Compound & Symmetry & Method & Lowest Γ-point phonon frequency excluding acoustic modes (imaginary reported as negative) [cm⁻¹] \\
\hline
AgCdInS$_3$ & Cm, no. 8 & PET-OMat-S (machine-learned potential) & 34.60 \\